Computed values

r²SCAN on r²SCAN+rVV10 geometries predicts that a surface Ni atom (bonded to 6 Al and 4 Ni, and to W of the adsorbate; 0.2 Å below the adsorbate-free surface's top heavy atom) beside intact adsorbed WOCl4 on bare NiAl(110) (coverage 1.08 per nm²) (remark: partly dissociated, with a bond stretched by over 18%) has a ground-state QTAIM charge of Ni of -1.93 e and a Bader charge of Ni with the core hole (hole charge included) of -1.21 e.

r2SCAN meta-GGA gives an extra Ni atom in phosphosilicate glass with one P to eight Si (charge 0, mean over cells) (remark: the glass is a bond-switching model) a Bader atomic charge of Ni at the migration starting point of 0.72 e, a N↑ − N↓ in the initial state of migration of 0.7 Bohr magnetons, a nearest-neighbour distance of Ni in the initial state of migration of 1.84 Å and a strain energy of the amorphous host at the initial state of the hop of 4.91 eV.

r2SCAN meta-GGA predicts that an Ni atom dissolved interstitially in amorphous Si4O5N2 (charge +1, mean over cells) (remark: a learned potential made the glass) has a Bader charge of Ni at the transition state of migration of 0.77 e, a net spin moment at the transition state of migration of 1 Bohr magnetons, a shortest interatomic distance to Ni at the migration transition state of 2.04 Å and a glass strain energy at the top of the migration barrier of 0.67 eV.